Computed values

With r2SCAN meta-GGA, we obtain for ZrTiVN4 (#36) (remark: doubtful: the cell and its end members may not have kept one structure) an alloy formation enthalpy from the Cmcm parent compounds ZrTi2N4 and ZrV2N4 of -12.37 meV/atom.